{"compound": "VOBr2", "space_group": "Immm, #71", "system": "↑↓↑↓ spin stacking of (110) planes", "method": "r2SCAN+D3(BJ)", "largest local spin magnetic moment μ_spin [μ_B]": 1.017, "energy relative to the ferromagnetically initialized configuration [meV per V atom]": 5.81}
{"compound": "Ga4PAsSb2", "space_group": "Cm", "system": "+2.25% shear strain between [001] and [010]", "method": "r2SCAN", "remark": "doubtful: the k-mesh, or the interpolation on it, may be too coarse", "density of states within about 0.2 eV of the Fermi energy [states/eV per atom]": 0.015}